Crystal  Symmetry  Functional  Absorption of a small sphere in water (400 to 700 nm) [μm²/μm³]  Absorption of a small sphere in water (700 to 1350 nm) [μm²/μm³]
RhTi6Se2  P-62m  DFT-r2SCAN  13  3.7